Computed values

Within r²SCAN, Li₆TiW(O₂)₈ (C2/m, monoclinic) is found to have a crystallographic density Dx of 4.00 g/cc, an energy relative to the most stable decomposition products of 386 meV/atom and a density of states at the Fermi level of 0.10 per eV per atom.
Experimentally, Sr2PdO3 (Immm) has a density of 6.06 g/cm³ (X-ray density, X-ray powder diffraction). Within r2SCAN+rVV10, Sr₂PdO₃ (Pmm2, orthorhombic) is found to have a crystallographic density Dx of 6.07 g/cc, an energy relative to the most stable decomposition products of 47 meV/atom and a crystal binding energy relative to isolated atoms of 5.11 eV atom⁻¹.
Within r2SCAN+rVV10, GdAu₁₅Se₁₆ (P2/m, monoclinic) (remark: the magnetic order is undecided) is found to have a highest magnetic moment on any atom of 6.95 μB, a magnetic polarization J of 0.11 T and an energy advantage of parallel spin alignment over the best alternative arrangement of -3 meV per magnetic atom.
Within r2SCAN+rVV10, NaTeO₃ (P2₁/c, monoclinic) is found to have a calculated electronic band gap of 1.1 eV.
SrO (P63/mmc) was studied in r²SCAN, where its self-trapping energy of the hole polaron equals 0.22 eV and its depth of the in-gap state of the self-trapped hole equals 1.00 eV.
ScTi₂Mo₂Ru₂ (R-3m, rhombohedral) was studied in r²SCAN, where its V/N equals 16 A^3/atom.
Within r2SCAN+rVV10, NaW₄Si₉P₁₅ (P-3m1, trigonal) is found to have a shear modulus of elasticity of 30 GPa and an E-modulus of 75 GPa.
NaLiCaMo₆Se₈ (P1, triclinic) was studied in r²SCAN, where its magnetization M equals 0.0 μB per atom.
LiCa2AlAs2Se (P2/m) (start: r²SCAN) was studied in G0W0 from r2SCAN, where its lowest direct r2SCAN+G0W0 bandgap equals 2.13 eV and its direct QP gap minus fundamental QP gap (G_0W_0 from r2SCAN) equals 0.00 eV.
TaMnCo2Sb2 (P-4m2) was studied in r²SCAN, where its crystallographic density Dx equals 9.64 g/cc, its crystal binding energy relative to isolated atoms equals 4.55 eV atom⁻¹ and its density of states at the Fermi level equals 0.283 per eV per atom.
Cs₁₀Ag₅MnTa₄Te₂₀ (Fdd2, orthorhombic) was studied in r2SCAN+rVV10, where its calculated electronic band gap equals 0.2 eV.
Within derived from HSE06, and from the study of a defect (r2SCAN, against HSE06's band edges, with one trapped carrier's self-interaction removed), F replacing O in K₂SnO₂ (P-1, triclinic) is found to have an E_f(ionized donor, EF = E_CBM) of 2.15 eV.